Simulation summary

1. Ru [Fm-3m]: SevenNet-l3i5 (machine-learned potential) bulk elastic modulus 318 GPa; vs observed: Ru (P63/mmc): bulk modulus 320 GPa
2. ilmenite-type LiTaO3 [R-3]: SCAN computed bandgap 4.82 eV; vs observed: LiTaO3 (R3c): band gap 4.7 eV
3. ordered Ge0.125Si0.875 [Pm]: GFN1-xTB (tight binding) Voigt–Reuss–Hill shear modulus 43.25 GPa, isotropic Young's modulus in the Voigt–Reuss–Hill (VRH) scheme 110.3 GPa
4. Bi2Te2Se, 2D form, in-plane εxx = εyy = -1%: HSE06@PBE E_vac − E_CBM 4.12 eV
5. AgCuHgI4 [P222], (100) biaxial strain, ε∥ = +2.4%, ε⊥ = 0: PBE (remark: without LO-TO splitting) top zone-centre optical mode 122 1/cm
6. rhodochrosite (MnCO3), collinear AFM, moments changing sign from one (0001) plane to the next: PBEsol+U computed bandgap 3.80 eV
7. Ge2BiGaS5 [P3m1]: LDA E_form -0.45 eV/atom
8. Ag4Cu3Al [Pmm2], +1% biaxial strain in the (100) plane: PBEsol DOS near EF (about ±0.2 eV) 0.295 states/eV per atom, energy relative to the unstrained structure 1.342 meV atom⁻¹, average in-plane stress (tensile positive) 1.730 GPa
9. ordered W0.75Mo0.25O3 [P4/mmm], (001) in-plane biaxial strain of +0.5%: PBEsol lattice strain Δd/d0 of the (001) planes -0.071 %
10. Mn3Fe5 [Cmm2]: MEAM (force field) bulk elastic modulus 159 GPa
11. InGaO3 [R32]: PBEsol E_form -1.76 eV/atom
12. Zn4GeSiO8 [P3m1]: rigid-ion Morse (force field) (remark: without LO-TO splitting) top zone-centre optical mode 897 1/cm
13. ordered Sn0.5Si1.5Ge3Pb [P31m], (0001) in-plane biaxial strain of -1.6%: r²SCAN lattice strain Δd/d0 of the (0001) planes 0.512 %
14. InAlO3 [R32]: SevenNet-l3i5 (machine-learned potential) E_form -2.20 eV/atom
15. ordered HgTe0.75S0.25 [Cmmm]: PBE atomic volume 29.0 A^3/atom
16. C15 TaV2 [Fd-3m], +3.6% biaxial strain in the (001) plane: r²SCAN lowest zone-center optical phonon frequency (negative if imaginary) 119.6 1/cm
17. AlAgCu [Imma]: PET-MAD-S 1.6 (machine-learned potential) bulk elastic modulus 98 GPa
18. As2OTe2 [P4/nmm], at a pressure of 2 GPa: PBE+D3(BJ) atomic volume 21.2 A^3/atom
19. HfZr2TiO8 [P2]: PBE (remark: doubtful) harmonic average of the effective mass of holes over crystal directions 2.982 m_e
20. VCoSi [F-43m]: r²SCAN computed bandgap 0.83 eV
21. Ba2Ge3 [Imm2]: PBE E_form -0.48 eV/atom
22. Mg2Sn2STe3 [Pmmm], +4.5% biaxial strain in the (001) plane, other dimensions held: SevenNet-l3i5 (machine-learned potential) energy relative to the unstrained structure 34.59 meV atom⁻¹, average in-plane stress (tensile positive) 4.005 GPa
23. Hf3ZrS8 [P-4m2]: HSE06@PBE computed bandgap 1.60 eV
24. MgTaNbO6 [P4_2nm], (001) in-plane biaxial strain of +2.25%: PBEsol lattice strain Δd/d0 of the (001) planes -1.268 %